Task: estimate the PET-MAD-S 1.6 (machine-learned potential) result for Hf<sub>2</sub>IrSi<sub>2</sub>(100) (No. 71) (thickness t = 5.6 Å).
Answer: surface energy γ 2.57 J/m²

Task: estimate the DFT (PBEsol) result for TiNbMo<sub>2</sub>N<sub>4</sub>(11-20) (No. 187) (thickness t = 5.7 Å).
Answer: surface energy γ 2.70 J/m²

Q: What does HSE06 hybrid DFT give for the (100) surface of Ti3Pt3Ge2Si (Imm2) (6.2 Å film)?
A: The calculated bandgap energy is 0.00 eV.

Q: What does r2SCAN+rVV10 give for Pd replacing Ni (PdNi) (site 1 of 2) in Hf<sub>2</sub>ZrNi<sub>2</sub>Si<sub>3</sub> (No. 12) (1-in-12 replacement)?
A: The ΔE<sub>sub</sub> is 0.07 eV.

Task: estimate the DFT (PBEsol) result for Pb<sub>2</sub>SnS<sub>2</sub>Te (No. 164).
Answer: elastic stiffness coefficient c<sub>44</sub> 49.76 GPa, Poisson's ratio ν<sub>H</sub> in the Hill approximation 0.260, polycrystalline longitudinal sound velocity 3.601 km/s, polycrystalline transverse sound velocity 2.051 km/s and Θ<sub>D</sub> (elastic) 225.5 K

Q: What does SevenNet-l3i5 (machine-learned potential) give for PdNi<sub>4</sub> (No. 87)?
A: The enthalpy of formation is 0.02 eV/atom.

Task: estimate the r2SCAN+D3(BJ) result for a sheet of Cu2MoBr6 (R-3) (1 layer).
Answer: N(E) within ~0.2 eV of E<sub>F</sub> 0.668 states/eV per atom, spin polarization near the Fermi level 98.47 % and maximum site-projected spin moment 2.037 μ_B

Q: What does rVV10 give for a nanosheet of monoclinic Ta2ReS5Se (Cm, no. 8) (1 layer thick) (remark: doubtful)?
A: The vacuum work function is 5.99 eV.